Computed values

LDA run on Cu4AuPd2 (Cmcm, no. 63) (remark: doubtful: it includes the strain energy of another functional's geometry) finished: energy of mixing from Au3Cu4 and Pd3Cu4 in the I4/mmm structure = -22.14 meV/atom